Computed values

HSE06 on r²SCAN geometries run on low-density a-InGaZnO4 (ρ = 5.53 g/cm³), O atom (bonded to 1 Ga and 2 Zn at 1.83 to 2.00 Å), non-defective cell, melt-quench realization 7 (remark: such values missed their lab check; a learned potential made the glass) finished: C_Q(¹⁷O) = -3.82 MHz